First-principles data

We ran TASK on rhombohedral AuNaH2 (space group R-3m, rhombohedral) (remark: doubtful) and found that its hole conductivity effective mass (directional harmonic mean) is 0.752 m₀.
When tetragonal Cu2WTi5 (space group I4/mmm, tetragonal) is calculated with PET-OMat-S (machine-learned potential), the cell volume per atom is 15.6 A^3/atom.
We ran r²SCAN on TiSi3C4 (space group P3m1) (at 7.5 GPa) and found that its calculated Eg (direct) is 1.608 eV.
We ran evGW@r2SCAN on monoclinic As4Se3Te3 (space group Cm, monoclinic) (-3% (100) biaxial strain) and found that its calculated Eg (direct) is 0.817 eV.
We ran HISS+SOC on tetragonal AlInCdTe4 (space group I-4, tetragonal) and found that its calculated band-gap energy is 2.01 eV.
We ran r²SCAN on trigonal In4N3As (space group P3m1, trigonal) and found that its cell volume per atom is 18.2 A^3/atom.
When wurtzite CdS (ε_[1-100] = -1.5%, uniaxial) is calculated with HISS+SOC, the lowest zone-center optical phonon frequency (negative if imaginary) is 46.38 cm^-1.
We ran r²SCAN on Al2MgO4 spinel and found that its ΔHf is -3.26 eV atom⁻¹. Measurements on it find a formation enthalpy of -2303.6 kJ/mol (spinel, 298 K).